evGW0@r2SCAN run on H7 N1 S1 Si2 [Cc, #9] finished: computed smallest direct gap = 5.186 eV
DD-r2SCANH run on 1T-platinum(IV) sulfide [P-3m1, #164] finished: computed band gap = 1.18 eV; vs measured: band gap = 0.95 eV
HSE06 hybrid DFT run on ordered Mn2Pd4Mg0.5Zn0.5Bi [C2/m, #12] finished: energy of formation = -0.64 eV/atom
SevenNet-l3i5 (machine-learned potential) run on Ni2AgSn [Ama2], at 8 GPa finished: volume = 14.2 Å³/atom
SevenNet-l3i5 (machine-learned potential) run on Cu2 Ge1 Se3 Te1 Zn1 [Cm, #8] finished: shear modulus (Hill average) = 19.68 GPa, Young's modulus (Hill average) = 52.99 GPa, Poisson's ratio (Hill average) = 0.346, longitudinal speed of sound in a polycrystal = 3.904 km/s, transverse speed of sound in a polycrystal = 1.894 km/s, elastic Debye temperature = 220.2 K
SCAN run on Ni2 Si1 Zr1 [P6_3/mmc, #194] (remark: doubtful: it includes the strain energy of another functional's geometry) finished: energy of formation = -0.80 eV/atom
optB88-vdW run on Cu3FeSe2S2 [Cmm2] finished: net moment = 0.38 μB/atom
r2SCAN+D3(BJ) run on ordered Zr0.6Hf0.4S1.4Se0.6 [P3m1, #156] finished: mean electron mass = 0.61 m_e
DFT (PBEsol) run on Fe3Co4Ge [P4/mmm] finished: energy of formation = -0.11 eV/atom
TASK run on MgBe3Se4 [P-43m], +3% biaxial strain in the (001) plane finished: mean electron mass = 0.43 m_e
DFT-LDA run on Cl6 Pb1 Sr1 [R-3m, #166] (remark: doubtful) finished: hole mass (harmonic mean over directions) = 2.896 m_e
vdW-DF3-opt1 run on As2 Y3 [R-3m, #166] finished: density of states within about 0.2 eV of the Fermi level = 0.811 states/eV per atom
HSE06 hybrid DFT run on Ag1 Au1 Ir8 [P2/m, #10] (remark: without LO-TO splitting) finished: top optical phonon = 234 cm-1
r2SCAN0 run on Ge2 Se5 [C2/m, #12] finished: computed band gap = 2.28 eV
WC run on Au1 Fe4 Ti5 [P4/mmm, #123] finished: density of states within about 0.2 eV of the Fermi level = 0.501 states/eV per atom
DFT (PBEsol) run on Ir5Co [C2/m], spins parallel finished: computed band gap = 0.00 eV
r2SCAN meta-GGA run on ZrSiO4 [I41/amd] finished: bulk modulus = 227 GPa; vs measured: bulk modulus = 223.9 GPa (zircon, 298 K, adiabatic)
DFT (PBEsol) run on PdCu4Ga [F-43m] finished: volume = 12.8 Å³/atom
SevenNet-0 (machine-learned potential) run on Cd1 N2 V3 [P6_3/mmc, #194] finished: volume = 11.7 Å³/atom
DFT (PBEsol) run on Ba2 Na2 O2 S4 U1 [P-1, #2] finished: lowest optical phonon at the zone centre (negative if imaginary) = 62.66 cm⁻¹, mean electronic relative permittivity = 5.284, long-wavelength refractive index (mean over directions) = 2.299
DFT (PBEsol) run on Mn1 Pt1 Se4 [C2/m, #12] finished: largest spin moment on one atom = 2.968 μB
r2SCAN+D3(BJ) run on ordered FeS0.5Te0.125Se0.375 [I4mm, #107] finished: lattice constant a = 7.242 Å, lattice constant c = 10.61 Å, density = 5.605 g/cm³, mean distance to the nearest neighbour = 2.181 Å, shortest distance from Fe to its first shell of neighbours = 2.130 Å, longest distance from Fe to its first shell of neighbours = 2.593 Å
DFT (PBEsol) run on Cl6 Cs1 Hg1 Tl1 [P312, #149] finished: shear modulus (Hill average) = 4.16 GPa, Young's modulus (Hill average) = 11.44 GPa, elastic constant C11 = 26.82 GPa, elastic constant C12 = 17.17 GPa, elastic constant C13 = 10.82 GPa
DFT (PBEsol) run on Al3 As2 In4 P5 [R3m, #160], uniaxial [11-20] strain of +3%, laterally clamped finished: energy relative to the unstrained cell = 7.913 meV/atom, uniaxial stress, positive in tension = 3.487 GPa